Mg2Cd8S6Te3Se (Pm) was studied in DFT-PBEsol, where its hole mass (harmonic mean over directions) equals 0.302 m_e and its energy of mixing from MgCd4S3Se2 and MgCd4S3Te2 in the R3m structure equals 5.870 meV/atom.
Within DFT-r2SCAN, BeHgS2 (I-42d) is found to have a hole mass (harmonic mean over directions) of 0.545 m_e.
Within DFT (LDA), CdCu2Ga2S6Zn (P1) is found to have a hole mass (harmonic mean over directions) of 0.274 m_e.
Within r²SCAN+SOC, InAt3 (C2/m) (remark: doubtful) is found to have a hole mass (harmonic mean over directions) of 0.524 m_e.
NaRbSe (P4/nmm) was studied in MGGAC (remark: doubtful), where its hole mass (harmonic mean over directions) equals 1.414 m_e.
Within DFT-r2SCAN, Br2Cl3Cs2In (Fmm2) (remark: doubtful) is found to have a hole mass (harmonic mean over directions) of 2.023 m_e.
ordered Ga0.4Al0.6As (Cm) was studied in DFT-r2SCAN, where its hole mass (harmonic mean over directions) equals 0.212 m_e.
Within r²SCAN+rVV10, a free-standing 2D crystal of HfS4Se2Sn2 (C2/m) (number of layers: 3) is found to have a hole mass (harmonic mean over directions) of 0.256 m_e.
Al2HfMgO6 (R3) was studied in DFT-r2SCAN (remark: doubtful), where its hole mass (harmonic mean over directions) equals 1.141 m_e.
Within DFT-HSE06, F5H3Lu8O8 (R3m) is found to have a hole mass (harmonic mean over directions) of 1.558 m_e and an energy of mixing from LuOF and LuOH in the R-3m structure of 10.22 meV/atom.
ordered Cs2As0.5P2.5 (Cm) was studied in vdW-DF3-opt1, where its hole mass (harmonic mean over directions) equals 0.673 m_e.
Within r²SCAN+rVV10, Cr2Ga2SSe5 (Cm) is found to have a hole mass (harmonic mean over directions) of 0.586 m_e, a largest spin moment on one atom of 3.130 μB and an energy of mixing from CrGaSe3 and CrGaS3 in the Cmc21 structure of 5.095 meV/atom.
Al3GaGe2O10 (Pnn2) was studied in DFT-r2SCAN, where its hole mass (harmonic mean over directions) equals 2.999 m_e, its median energy of the optical transitions equals 12.12 eV and its energy of mixing from Ga2GeO5 and Al2GeO5 in the Pnnm structure equals -0.033 meV/atom.
BaBiO4Sb (C2/m) was studied in MS0, where its hole mass (harmonic mean over directions) equals 1.334 m_e.
Within TM, CdCs2GeTe4 (I-42m) is found to have a hole mass (harmonic mean over directions) of 0.581 m_e.
AuGaTe2 (I-42d) was studied in DFT-HSE06 (remark: doubtful: the gap is so narrow that the bands may be inverted), where its hole mass (harmonic mean over directions) equals 0.062 m_e.